DFT results

formula & case & method & remark & result \\
\hline
bare (100) face of TiN & reaction [CH3O]* + Mo(cht)(CO)3 → [CH3O]Mo(cht)(CO)2* + CO (Mo(cht)(CO)3 = tricarbonyl(cycloheptatriene)molybdenum) at a full inhibitor layer of trimethoxy(propyl)silane (bound by Si(nPr)(OMe)3 → SiC5H13O2* + CH3O*; 1.7 per nm²), less one molecule per cell,, in-plane cell area 1.78 nm² & r2SCAN+rVV10 & a spectator ligand has slipped on or left its metal; an unconfirmed saddle & reacting Mo–O bond distance at the saddle point 3.11 Å; reacting Mo–C bond distance at the saddle point 2.37 Å \\
a-SiO2 (4.1 OH/nm²) & reaction Ru(tmm)(CO)3 → Ru(tmm)(CO)2* + CO (Ru(tmm)(CO)3 = tricarbonyl(trimethylenemethane)ruthenium) at a full inhibitor layer of 1,3-diisopropylimidazol-2-ylidene (bound by IiPr + H* → C9H17N2*; 0.7 per nm²), 1.45 nm² slab cell, gas phase at 10 Pa & transition-state theory on HSE06-D3(BJ)//r2SCAN+rVV10 & not checked against measurements; an unconfirmed saddle; one patch of a glass that a learned potential made; the slab has a lower form; with estimated vibrations & log10 of the surface reaction rate constant relative to the adsorbed state, k in s⁻¹, T = 250 °C -5.1 \\
Si0.5Ge0.5(100) terminated with OH on the Si atom and H on the Ge atom of every dimer, on alternate sides of the row & reaction Ge-H* + MoCl5 → Ge-MoCl4* + HCl at a full inhibitor layer of (dimethylamino)trimethylsilane (bound by SiMe3(NMe2) + H* → SiC3H9* + C2H7N; 3.3 per nm²), in-plane cell area 1.22 nm² & HSE06-D3(BJ)//r2SCAN+rVV10 & not checked against measurements; an electron may have moved between the precursor and the surface; from a constrained structure, not a true saddle; one random arrangement of the alloy & energy of the transition state with respect to the separated reactants 3.04 eV; TS energy on the inhibited surface relative to that on the uninhibited surface, each at its best site 4.04 eV \\
amorphous InGaZnO4 with 6.9 OH per nm² & reaction HfCl4 → HfCl3* + Cl* at a full inhibitor layer of butanethiol (bound by BuSH + OH* → C4H9S* + H2O; 5.2 per nm²), 1.16 nm² cell, gas at 10 Pa & transition-state theory on r2SCAN+rVV10 & not checked against measurements; a surface atom is drawn up, over an unknown barrier; from a constrained structure, not a true saddle; one patch of a glass that a learned potential made; the slab has a lower form; the top may be a constrained point on the way into the layer; with estimated vibrations & log10 of the surface reaction rate constant relative to the adsorbed state, k in s⁻¹, T = 250 °C 4.1 \\
bare cubic-phase TaN(100) with a distortion & reaction Ru(dmbd)(CO)3 → Ru(dmbd)(CO)2* + CO* (Ru(dmbd)(CO)3 = tricarbonyl(2,3-dimethylbutadiene)ruthenium), in-plane cell area 1.54 nm² & RPBE//r2SCAN+rVV10 & r2SCAN+rVV10 missed its lab check on barriers; a lower path may exist; a structure isn't fully relaxed; an unconfirmed saddle; includes a rearrangement of the surface; its electronic state is in doubt; the adsorbed molecule has a nearly broken bond; the ideal slab's distortion is peculiar to this cell & reaction barrier from the adsorbed state 0.80 eV \\
clean Ru(0001) & reaction Ru(tmm)(CO)3 → C7H5O3Ru* + H* (by C-H scission; Ru(tmm)(CO)3 = tricarbonyl(trimethylenemethane)ruthenium) at a full inhibitor layer of phenol (bound by phenol → C6H5O* + ½ H2; 2.5 per nm²), in-plane cell area 1.57 nm² & rev-vdW-DF2//r2SCAN+rVV10 & not checked against measurements & energy of the transition state with respect to the separated reactants 1.74 eV; reaction barrier from the adsorbed state 2.25 eV; TS energy on the inhibited surface relative to that on the uninhibited surface, each at its best site 4.78 eV; ΔE, separated reactants → adsorbed products 1.20 eV \\
clean Ir(111) & reaction MoCl5 → MoCl4* + Cl* at a full inhibitor layer of (dimethylamino)trimethylsilane (bound by SiMe3(NMe2) → SiC5H14N* + ½ H2; 1.9 per nm²), in-plane cell area 1.59 nm² & optB88-vdW//r2SCAN+rVV10 & not checked against measurements; the inhibitors move aside, over an unknown barrier & ΔE, separated reactants → adsorbed products -2.17 eV \\
clean Mo(110) & reaction InCp → C5H4In* + H* (by C-H scission; InCp = (cyclopentadienyl)indium) at a full inhibitor layer of aniline (bound by aniline → C6H6N* + ½ H2; 2.6 per nm²), in-plane cell area 1.54 nm² & rev-vdW-DF2//r2SCAN+rVV10 & not checked against measurements; an unconfirmed saddle; the inhibitors move aside, over an unknown barrier & energy of the transition state with respect to the separated reactants 1.64 eV; reaction barrier from the adsorbed state 2.13 eV; TS energy on the inhibited surface relative to that on the uninhibited surface, each at its best site 3.64 eV \\
amorphous-like RuO2 layer on Ru(0001) with 3.8 surface OH per nm² (modelling Ru's native oxide) & reaction O-H* + Ru(acac)3 → O-Ru(acac)2* + Hacac (Ru(acac)3 = tris(acetylacetonato)ruthenium), in-plane cell area 1.57 nm² & r2SCAN+rVV10 & one patch of a glass that a learned potential made & newly formed Ru-O bond length in the product 1.93 Å \\
hydroxylated hexagonal La2O3(0001), with 10.0 OH per nm² & reaction [C4H9S]* + Ru(tmm)(CO)3 → [C4H9S]Ru(tmm)(CO)2* + CO (Ru(tmm)(CO)3 = tricarbonyl(trimethylenemethane)ruthenium) at a full inhibitor layer of butanethiol (bound by BuSH + OH* → C4H9S* + H2O; 5.8 per nm²), less one molecule per cell,, 1.20 nm² cell & optB88-vdW//r2SCAN+rVV10 & not checked against measurements; a higher saddle may lie on the way; a spectator ligand has slipped on or left its metal; an unconfirmed saddle; other bonds change too; the slab has a lower form; the surface has many forms, and lower ones may exist & energy of the transition state with respect to the separated reactants 2.44 eV; reaction barrier from the adsorbed state 3.29 eV \\
amorphous Al2O3 with 7.2 OH per nm², carrying the product of O-H* + Ru(EtCp)(NC4H4) → O-Ru(EtCp)* + pyrrole & reaction Ru(EtCp)* + H2 → RuH(EtCp)* + H* (with that H on an atom that held the fragment), 1.11 nm² cell, gas at 10 Pa & transition-state theory on r2SCAN+rVV10 & not checked against measurements; one patch of a glass that a learned potential made; the precursor's own reaction is doubtful; the product can fall back, so it assumes a further step that takes 1 s; the reference surface relaxed to a lower form; the slab has a lower form & log10 of the net rate per site in s⁻¹ at 150 °C, ignoring competing reactions -20.2; log10 of the net rate per site in s⁻¹ at 250 °C, ignoring competing reactions -18.3; log10 of the net rate per site in s⁻¹ at 350 °C, ignoring competing reactions -17.1; log10 of the net rate per site in s⁻¹ at 450 °C, ignoring competing reactions -16.2 \\
hydroxylated monoclinic HfO2(-111), with 2.3 terminal OH and 2.3 bridging OH per nm² & reaction O-H* + Hf(NEtMe)4 → O-Hf(NEtMe)3* + HNEtMe (Hf(NEtMe)4 = tetrakis(ethylmethylamido)hafnium), 1.31 nm² cell & optB88-vdW//r2SCAN+rVV10 & not checked against measurements & ΔE, separated reactants → adsorbed products -2.97 eV; E(separated products) − E(separated reactants) -2.41 eV; E(separated products) − E(separated reactants), with the surface annealed -2.67 eV; desorption energy of the gaseous by-product 0.56 eV \\
clean Pt(111) & reaction C4H9S* → C4H9* + S* at a full inhibitor layer of butanethiol (bound by BuSH → C4H9S* + ½ H2; 5.4 per nm²), in-plane cell area 1.67 nm² & transition-state theory on rev-vdW-DF2//r2SCAN+rVV10 & r2SCAN+rVV10 missed its lab check on layers' densities and losses; the products may lie far above their lowest places; the reference surface relaxed to a lower form; with estimated vibrations & log10 of the back-reaction rate constant in s⁻¹ at 250 °C 7.2 \\
product state of O-H* + Mo(PhEt)2 → O-Mo(PhEt)(PhEt·H)* on a-TiO2 at 4.1 OH nm⁻² & H2 adsorbed, in-plane cell area 1.46 nm² & optB88-vdW//r2SCAN+rVV10 & not checked against measurements; one patch of a glass that a learned potential made; the precursor's own reaction is doubtful & molecular adsorption energy (negative if bound) -0.12 eV \\
amorphous Ta2O5 with 4.7 OH per nm², carrying the product of Ru(PhEt)(Et-chd) → RuC8H12* + C8H10* (and then C8H10 leaves to the gas) & reaction Ru(Et-chd)* + H2 → Ru(H2)* + Et-chd (with the co-reactant's H-H bond parted), 1.27 nm² slab cell, gas phase at 10 Pa & transition-state theory on r2SCAN+rVV10 & not checked against measurements; a barrierless path may exist; a higher saddle may lie on the way; a lower path may exist; includes a rearrangement of the surface; one patch of a glass that a learned potential made; the precursor's own reaction is doubtful; the slab has a lower form & log10 of the net rate per site in s⁻¹ at 150 °C, ignoring competing reactions -11.5; log10 of the net rate per site in s⁻¹ at 250 °C, ignoring competing reactions -8.7; log10 of the net rate per site in s⁻¹ at 350 °C, ignoring competing reactions -6.9; log10 of the net rate per site in s⁻¹ at 450 °C, ignoring competing reactions -5.6 \\
clean Cu(111) & reaction Ru(tmm)(CO)3 → Ru(tmm)(CO)2* + CO* (Ru(tmm)(CO)3 = tricarbonyl(trimethylenemethane)ruthenium) at a full inhibitor layer of imidazole (bound by imidazole → C3H3N2* + ½ H2; 6.1 per nm²), less one molecule per cell,, 1.48 nm² slab cell, gas phase at 10 Pa & transition-state theory on optB88-vdW//r2SCAN+rVV10 & not checked against measurements; a surface atom is drawn up, over an unknown barrier; an unconfirmed saddle; the product can fall back, so it assumes a further step that takes 1 s; with estimated vibrations & log10 of the net rate per site in s⁻¹ at 150 °C, ignoring competing reactions -24.0; log10 of the net rate per site in s⁻¹ at 250 °C, ignoring competing reactions -21.9; log10 of the net rate per site in s⁻¹ at 350 °C, ignoring competing reactions -20.5 \\